Computed values

Calculations on interstitial Cl in CaGdO2 [R-3m] with r2SCAN (remark: with one O atom pushed out of its site, with the framework broken) yield an Eb of one added Cl atom of -0.18 eV.